Calculations on Cd₃Hg₂Zn₂Te₇ (R3m, rhombohedral) with PET-OMat-S (machine-learned potential) yield a formation energy of -0.36 eV per atom.
Calculations on GeSiC₂ (R3m, rhombohedral) with r2SCAN meta-GGA (remark: without LO-TO splitting) yield a maximum zone-center phonon frequency (no LO-TO splitting) of 902 cm^-1.
Calculations on In₅P₂As₃ (Imm2, orthorhombic) with r2SCAN meta-GGA yield a conduction-band effective mass of 0.03 m0.
With r2SCAN+rVV10, we obtain for TiRh₂ (P6₃/mmc, hexagonal) a DOS within ~0.2 eV of E_F of 0.556 states/eV per atom.